First-principles data

[r2SCAN] CdCs4MgSn2 [C2/m, #12]: ⟨d⟩ from the Sn site to its 2 NNs = 2.779 Å